compound & functional & remark & log10 of the high-pressure-limit rate constant in s⁻¹ at 200 °C & log10 of the high-pressure-limit rate constant in s⁻¹ at 300 °C & log10 of the high-pressure-limit rate constant in s⁻¹ at 400 °C \\
\hline
gas-phase reaction Zn(nPr)Cl → ZnHCl + propene & transition-state theory on ωB97M(2)//PBE0-D3(BJ) & not checked against measurements & -10.3 & -6.2 & -3.3 \\